compound & space group & system & theory & remark & result \\
\hline
VAu$_{4}$ & I4/m, #87 & - & r²SCAN & not the ground state & lowest optical phonon at the zone centre (negative if imaginary) -115.1 cm⁻¹ \\
monostrontium ruthenate & I4/mcm, #140 & -0.5% biaxial strain in the (110) plane & GGA-PBEsol & - & lowest optical phonon at the zone centre (negative if imaginary) -71.27 cm⁻¹ \\
Ge$_{3}$C & R$\bar{3}$m, #166 & on the lattice of Si3C & PET-OMat-S (machine-learned potential) & without LO-TO splitting & top optical phonon 759 cm-1 \\
Cd$_{2}$InGa$_{3}$O$_{8}$ & R$\bar{3}$m, #166 & - & GGA-PBEsol & doubtful: two programs disagree under PBEsol & hole mass (harmonic mean over directions) 2.623 m_e \\
CsRb2ReO4 & I-4 & +1.6% biaxial strain in the (001) plane & GGA-PBEsol & - & lowest optical phonon at the zone centre (negative if imaginary) 54.35 cm⁻¹; mean electronic relative permittivity 3.309; long-wavelength refractive index (mean over directions) 1.819; birefringence (extraordinary less ordinary index) -0.047 \\
In3GaAs3Sb & Pmm2 & - & r²SCAN & - & energy of formation -0.33 eV/atom \\
CsInBiH & P3m1, #156 & - & GGA-PBEsol & doubtful: the gap is so narrow that the bands may be crossed or inverted & computed band gap 0.08 eV \\
In4AlAs5 & R3m & - & PET-OMAD-S (machine-learned potential) & - & lowest optical phonon at the zone centre (negative if imaginary) 31.18 cm⁻¹; mean lattice thermal conductivity at 300 K 13.42 W/(m K); lattice thermal conductivity across the c axis at 300 K 15.15 W/(m K); mean lattice thermal conductivity at 300 K with a single isotope of each element 13.44 W/(m K) \\
CuAl & P4/mmm, #123 & - & BEEF-vdW & without LO-TO splitting & top optical phonon 252 cm-1 \\
CaCd$_{2}$ZnO$_{4}$ & Imma, #74 & - & DFT-LDA & - & mean electron mass 0.21 m_e \\
HfTe & P$\bar{6}$m2, #187 & at 2 GPa & LAK & - & density of states within about 0.2 eV of the Fermi level 0.106 states/eV per atom \\
LuHfN & P$\bar{6}$m2, #187 & - & HSE & - & energy of formation -1.13 eV/atom \\